Computed values

Within r2SCAN meta-GGA, BaCa₃Ni (space group Pm-3m) is found to have a R(450 nm) of 58 %, a R(550 nm) of 46 %, a R(633 nm) of 54 % and a R(650 nm) of 55 %. Within r2SCAN meta-GGA, V₂GaN MAX phase is found to have a R(450 nm) of 49 %, a R(550 nm) of 51 %, a R(633 nm) of 51 % and a R(650 nm) of 52 %. Within r²SCAN+rVV10, TiTaBi (space group P4/nmm) is found to have a R(450 nm) of 49 %, a R(550 nm) of 43 %, a R(633 nm) of 45 % and a R(650 nm) of 49 %. Within r2SCAN meta-GGA, YNi₄In₈ (space group I4/mmm) is found to have a R(450 nm) of 51 %, a R(550 nm) of 56 %, a R(633 nm) of 55 % and a R(650 nm) of 54 %. BaMg₂In₃ (space group Cmcm) was studied in r2SCAN meta-GGA, where its R(450 nm) equals 67 %, its R(550 nm) equals 67 %, its R(633 nm) equals 66 % and its R(650 nm) equals 66 %. Sr₂MgZn₇ (space group P-4m2) was studied in r2SCAN meta-GGA, where its R(450 nm) equals 54 %, its R(550 nm) equals 73 %, its R(633 nm) equals 76 % and its R(650 nm) equals 77 %. Within r2SCAN meta-GGA, Heusler Co₂MnSb is found to have a R(450 nm) of 52 %, a R(550 nm) of 51 %, a R(633 nm) of 41 % and a R(650 nm) of 39 %. Within r2SCAN meta-GGA, Ca3RhN3 (space group Cmcm) is found to have a R(450 nm) of 32 %, a R(550 nm) of 26 %, a R(633 nm) of 26 % and a R(650 nm) of 27 %. ScHf₅Zr₂ (space group Fmm2) was studied in r2SCAN meta-GGA, where its R(450 nm) equals 56 %, its R(550 nm) equals 60 %, its R(633 nm) equals 54 % and its R(650 nm) equals 53 %. Within r2SCAN meta-GGA, Ca7Sb3N2 (space group Cmmm) is found to have a R(450 nm) of 32 %, a R(550 nm) of 25 %, a R(633 nm) of 22 % and a R(650 nm) of 22 %. La₂SnAs (space group Cmcm) was studied in r²SCAN+rVV10, where its R(450 nm) equals 38 %, its R(550 nm) equals 40 %, its R(633 nm) equals 39 % and its R(650 nm) equals 39 %. Within r²SCAN+rVV10, CoTh₂Br₂ (space group C2/m) is found to have a R(450 nm) of 33 %, a R(550 nm) of 34 %, a R(633 nm) of 29 % and a R(650 nm) of 28 %. Sr₂CaPd₂ (space group Immm) was studied in r2SCAN meta-GGA, where its R(450 nm) equals 38 %, its R(550 nm) equals 48 %, its R(633 nm) equals 56 % and its R(650 nm) equals 58 %. Within r2SCAN meta-GGA, ZrPdGa (space group P6₃/mmc) is found to have a R(450 nm) of 49 %, a R(550 nm) of 55 %, a R(633 nm) of 52 % and a R(650 nm) of 52 %. Ti6BSe2 (space group P-62m) was studied in r2SCAN meta-GGA, where its R(450 nm) equals 48 %, its R(550 nm) equals 58 %, its R(633 nm) equals 58 % and its R(650 nm) equals 58 %. Within r2SCAN meta-GGA, LaCoNi₂ (space group R-3m) is found to have a R(450 nm) of 55 %, a R(550 nm) of 56 %, a R(633 nm) of 57 % and a R(650 nm) of 57 %. Within r2SCAN meta-GGA, La₂NS (space group R-3m) is found to have a R(450 nm) of 20 %, a R(550 nm) of 8 %, a R(633 nm) of 6 % and a R(650 nm) of 10 %. CaPtGe (space group Imm2) was studied in r2SCAN meta-GGA, where its R(450 nm) equals 43 %, its R(550 nm) equals 59 %, its R(633 nm) equals 63 % and its R(650 nm) equals 62 %. Mn3C (space group Cmcm) was studied in r2SCAN meta-GGA, where its R(450 nm) equals 53 %, its R(550 nm) equals 51 %, its R(633 nm) equals 52 % and its R(650 nm) equals 51 %. Within r2SCAN meta-GGA, Sr₂RhAg (space group Amm2) is found to have a R(450 nm) of 47 %, a R(550 nm) of 53 %, a R(633 nm) of 52 % and a R(650 nm) of 52 %. Sr3Pd4Bi2 (space group C2/m) was studied in r²SCAN+rVV10, where its R(450 nm) equals 41 %, its R(550 nm) equals 48 %, its R(633 nm) equals 52 % and its R(650 nm) equals 52 %. Sr₂RhCu₆Zn (space group C2/m) was studied in r2SCAN meta-GGA, where its R(450 nm) equals 58 %, its R(550 nm) equals 56 %, its R(633 nm) equals 59 % and its R(650 nm) equals 59 %. Within r2SCAN meta-GGA, BaCoRuP₂ (space group I-4m2) is found to have a R(450 nm) of 37 %, a R(550 nm) of 41 %, a R(633 nm) of 44 % and a R(650 nm) of 46 %. Within r2SCAN meta-GGA, Ba₃Pd₄Si₄ (space group Immm) is found to have a R(450 nm) of 34 %, a R(550 nm) of 52 %, a R(633 nm) of 58 % and a R(650 nm) of 58 %.